r²SCAN run on Ag2Ga2TeS3 (space group C2) finished: aa component of the lattice thermal conductivity tensor at 300 K (BTE with r2SCAN force constants) = 0.67 W/m-K, b-axis lattice thermal conductivity at 300 K from the Boltzmann transport equation with r2SCAN = 0.56 W/m-K, lattice thermal conductivity along [001] at 300 K obtained by solving the BTE with r2SCAN force constants = 0.69 W/m-K, cutoff MFP giving half of the total lattice thermal conductivity at 300 K by the BTE with the r2SCAN meta-GGA = 6.3 nm, r2SCAN-BTE orientationally averaged lattice thermal conductivity at 300 K in the isotopically pure limit = 0.64 W/m-K, r2SCAN BTE 4ph share of heat-carrying phonon scattering at T = 300 K = 23.8 %
r²SCAN run on Ca2AlCrO5 (space group Ima2) (remark: without scattering by spins) finished: aa component of the lattice thermal conductivity tensor at 300 K (BTE with r2SCAN force constants) = 4.57 W/m-K, b-axis lattice thermal conductivity at 300 K from the Boltzmann transport equation with r2SCAN = 5.42 W/m-K, lattice thermal conductivity along [001] at 300 K obtained by solving the BTE with r2SCAN force constants = 5.45 W/m-K, r2SCAN-BTE orientationally averaged lattice thermal conductivity at 300 K in the isotopically pure limit = 5.17 W/m-K, maximum over directions of the r2SCAN lattice thermal conductivity (LTC) at 300 K = 5.45 W/m-K